formula; system; theory; remark; result
HfO2:Dy (Pca2₁, 18.8% cation-site substitution, 4.69% of O sites vacant for charge balance); σ = 0, Hf26Dy6O61 SQS (one configuration), monodomain, direction 1 = longest axis, direction 3 = +P defined from the fluorite structure; HSE06; "not checked against measurements; the polar phase is strongly distorted"; "elastic constant C11 336 GPa; elastic constant C22 398 GPa; elastic constant C33 397 GPa; elastic constant C23 130 GPa; elastic constant C13 107 GPa; elastic constant C12 119 GPa"
wurtzite Al0.67Sc0.33N with Zn on 8.33% of the cation sites and Hf on 8.33% of the cation sites; stress-free, one quasi-random Al24Sc16Hf4Zn4N48 cell, single domain; LDA; not checked against measurements; "elastic constant C11 289 GPa; elastic constant C12 170 GPa; elastic constant C13 147 GPa; elastic constant C33 116 GPa; elastic constant C44 105 GPa"
wurtzite GaN with Gd on 8.33% of the cation sites; (0001) film at +3% biaxial strain, one quasi-random Ga44Gd4N48 cell, single domain; r2SCAN; not checked against measurements; "elastic constant C11 272 GPa; elastic constant C12 92 GPa; elastic constant C13 90 GPa; elastic constant C33 290 GPa; elastic constant C44 92 GPa"
polar orthorhombic (Pca21) Hf0.5Zr0.5O2 with Yb on 12.5% of the cation sites and compensating vacancies on 3.12% of the O sites; stress-free, one quasi-random Hf14Zr14Yb4O62 cell, single domain, axis 1 the long one and 3 along the polarization as counted from fluorite; r²SCAN+rVV10; not checked against measurements; "elastic constant C11 345 GPa; elastic constant C22 388 GPa; elastic constant C33 392 GPa; elastic constant C23 134 GPa; elastic constant C13 118 GPa; elastic constant C12 149 GPa"
HfO2:La (Pca2₁, 6.25% cation-site substitution, 1.56% of O sites vacant for charge balance); ε_biax = -1%, (001) film, one Hf30La2O63 SQS, monodomain, axes: 1 long, 3 along P (P = 0 in fluorite); LDA; not checked against measurements; "elastic constant C11 418 GPa; elastic constant C22 382 GPa; elastic constant C33 394 GPa; elastic constant C23 142 GPa; elastic constant C13 142 GPa; elastic constant C12 177 GPa"
wurtzite Al0.75Sc0.25N with 8.33% La on the cation sublattice; (0001) thin film under +2% biaxial strain, one quasirandom Al32Sc12La4N48 supercell, monodomain state; PBEsol; not checked against measurements; "elastic constant C11 240 GPa; elastic constant C12 123 GPa; elastic constant C13 117 GPa; elastic constant C33 176 GPa; elastic constant C44 88 GPa"
wurtzite Ga0.75Sc0.25N with B on 2.08% of the cation sites; stress-free, one quasi-random Ga35Sc12BN48 cell, single domain; HSE06; not checked against measurements; "elastic constant C11 310 GPa; elastic constant C12 141 GPa; elastic constant C13 120 GPa; elastic constant C33 272 GPa; elastic constant C44 87 GPa"
Pca2_1 Hf0.5Zr0.5O2:(Gd,Ga) with 3.12% Gd and 3.12% Ga on the cation sublattice and 1.56% charge-compensating V_O on the O sublattice; σ = 0, Hf15Zr15GdGaO63 SQS (one configuration), monodomain, direction 1 = longest axis, direction 3 = +P defined from the fluorite structure; r²SCAN+rVV10; not checked against measurements; "elastic constant C11 354 GPa; elastic constant C22 396 GPa; elastic constant C33 391 GPa; elastic constant C23 133 GPa; elastic constant C13 112 GPa; elastic constant C12 149 GPa"
wurtzite Al0.75Sc0.25N with 8.33% Y on the cation sublattice; (0001) thin film under +3% biaxial strain, one quasirandom Al32Sc12Y4N48 supercell, monodomain state; r²SCAN+rVV10; not checked against measurements; "elastic constant C11 267 GPa; elastic constant C12 127 GPa; elastic constant C13 125 GPa; elastic constant C33 168 GPa; elastic constant C44 116 GPa"
HfO2:Sc (Pca2₁, 6.25% cation-site substitution, 1.56% of O sites vacant for charge balance); ε_biax = -1%, (001) film, one Hf30Sc2O63 SQS, monodomain, axes: 1 long, 3 along P (P = 0 in fluorite); r2SCAN; not checked against measurements; "elastic constant C11 418 GPa; elastic constant C22 412 GPa; elastic constant C33 423 GPa; elastic constant C23 142 GPa; elastic constant C13 126 GPa; elastic constant C12 172 GPa"
wurtzite AlN with 8.33% Er on the cation sublattice; stress-free, Al44Er4N48 SQS supercell, one configuration, monodomain; PBEsol; not checked against measurements; "elastic constant C11 337 GPa; elastic constant C12 137 GPa; elastic constant C13 115 GPa; elastic constant C33 303 GPa; elastic constant C44 101 GPa"
wurtzite GaN with La on 4.17% of the cation sites; stress-free, one quasi-random Ga46La2N48 cell, single domain; r²SCAN+rVV10; not checked against measurements; "elastic constant C11 333 GPa; elastic constant C12 134 GPa; elastic constant C13 102 GPa; elastic constant C33 368 GPa; elastic constant C44 87 GPa"
wurtzite Ga0.75Sc0.25N with In on 2.08% of the cation sites; stress-free, one quasi-random Ga35Sc12InN48 cell, single domain; LDA; not checked against measurements; "elastic constant C11 300 GPa; elastic constant C12 145 GPa; elastic constant C13 125 GPa; elastic constant C33 268 GPa; elastic constant C44 78 GPa"
wurtzite AlN with Mg and Zr substituting for 25% and 25% of all cations, respectively, and occupying entire [0001] cation columns; variable-cell relaxation to zero stress, Al24Mg12Zr12N48 supercell, single-domain state; r²SCAN+rVV10; not checked against measurements; "elastic constant C11 284 GPa; elastic constant C12 145 GPa; elastic constant C13 118 GPa; elastic constant C33 206 GPa; elastic constant C44 101 GPa"
Pca2_1 ZrO2:(La,Al) with 6.25% La and 6.25% Al on the cation sublattice and 3.12% charge-compensating V_O on the O sublattice; σ = 0, Zr28La2Al2O62 SQS (one configuration), monodomain, direction 1 = longest axis, direction 3 = +P defined from the fluorite structure; r²SCAN+rVV10; "not checked against measurements; the polar phase is strongly distorted"; "elastic constant C11 293 GPa; elastic constant C22 335 GPa; elastic constant C33 365 GPa; elastic constant C23 123 GPa; elastic constant C13 108 GPa; elastic constant C12 117 GPa"
polar orthorhombic (Pca21) Hf0.5Zr0.5O2 with Eu on 6.25% of the cation sites and compensating vacancies on 1.56% of the O sites; stress-free, one quasi-random Hf15Zr15Eu2O63 cell, single domain, axis 1 the long one and 3 along the polarization as counted from fluorite; PBEsol; not checked against measurements; "elastic constant C11 356 GPa; elastic constant C22 365 GPa; elastic constant C33 359 GPa; elastic constant C23 123 GPa; elastic constant C13 114 GPa; elastic constant C12 144 GPa"
wurtzite Al0.75Sc0.25N with 8.33% Lu on the cation sublattice; stress-free, Al32Sc12Lu4N48 SQS supercell, one configuration, monodomain; LDA; not checked against measurements; "elastic constant C11 300 GPa; elastic constant C12 156 GPa; elastic constant C13 138 GPa; elastic constant C33 204 GPa; elastic constant C44 98 GPa"
wurtzite Al0.67Sc0.33N with La on 8.33% of the cation sites; (0001) film at +1% biaxial strain, one quasi-random Al28Sc16La4N48 cell, single domain; LDA; not checked against measurements; "elastic constant C11 247 GPa; elastic constant C12 140 GPa; elastic constant C13 129 GPa; elastic constant C33 185 GPa; elastic constant C44 85 GPa"
wurtzite AlN with Li on 8.33% of the cation sites and P on 8.33% of the cation sites; stress-free, one quasi-random Al40Li4P4N48 cell, single domain; LDA; not checked against measurements; "elastic constant C11 345 GPa; elastic constant C12 128 GPa; elastic constant C13 105 GPa; elastic constant C33 281 GPa; elastic constant C44 104 GPa"
wurtzite AlN with 25% Sc on the cation sublattice; (0001) thin film under +1% biaxial strain, one quasirandom Al36Sc12N48 supercell, monodomain state; r²SCAN+rVV10; not checked against measurements; "elastic constant C11 322 GPa; elastic constant C12 141 GPa; elastic constant C13 128 GPa; elastic constant C33 224 GPa; elastic constant C44 113 GPa"
wurtzite Al0.67Sc0.33N with 12.5% Lu on the cation sublattice; stress-free, Al26Sc16Lu6N48 SQS supercell, one configuration, monodomain; r²SCAN+rVV10; not checked against measurements; "elastic constant C11 278 GPa; elastic constant C12 154 GPa; elastic constant C13 135 GPa; elastic constant C33 172 GPa; elastic constant C44 104 GPa"
HfO2:Ce (Pca2₁, Ce on 6.25% of cation sites); ε_biax = -3%, (001) film, one Hf30Ce2O64 SQS, monodomain, axes: 1 long, 3 along P (P = 0 in fluorite); PBEsol; not checked against measurements; "elastic constant C11 465 GPa; elastic constant C22 398 GPa; elastic constant C33 431 GPa; elastic constant C23 165 GPa; elastic constant C13 157 GPa; elastic constant C12 217 GPa"
wurtzite AlN with Zr on 6.25% of the cation sites and compensating vacancies on 2.08% of the cation sites; (0001) film at -1% biaxial strain, one quasi-random Al44Zr3N48 cell, single domain; LDA; not checked against measurements; "elastic constant C11 373 GPa; elastic constant C12 160 GPa; elastic constant C13 119 GPa; elastic constant C33 328 GPa; elastic constant C44 103 GPa"
wurtzite AlN with Mg on 16.7% of the cation sites and Ti on 16.7% of the cation sites; (0001) film at 0% biaxial strain, one quasi-random Al32Mg8Ti8N48 cell, single domain; r2SCAN; not checked against measurements; "elastic constant C11 331 GPa; elastic constant C12 137 GPa; elastic constant C13 118 GPa; elastic constant C33 261 GPa; elastic constant C44 103 GPa"